First-principles data

At the DFT (r2SCAN) level, the scheelite-type lanthanum orthoarsenate (112) surface (O-terminated, with O, O and O beneath) shows an outward displacement of the outermost O atoms relative to the slab centre of -0.24 Å. According to DFT (r2SCAN), the (101) surface of BaMoO4 [I41/amd] (ending in Ba over 2 O) has an outward displacement of the outermost Ba atoms relative to the slab centre of -0.25 Å.